Computed values

Task: estimate the HSE06 on r²SCAN geometries result for an O atom (bonded to 1 In and 3 Zn; 3.07 Å from the defect) (the lower in coupling of 2 such) at an O vacancy (charge 0; the missing O was bonded to 4 Zn; nearest metals Zn at 1.5 Å, Zn at 1.6 Å, Zn at 1.7 Å, Zn at 2.9 Å and Zn at 3.2 Å) in amorphous In-Ga-Zn oxide (In:Ga:Zn = 5:1:6) (remark: such values missed their lab check; a learned potential made the glass).
Answer: ¹⁷O C_Q -2.55 MHz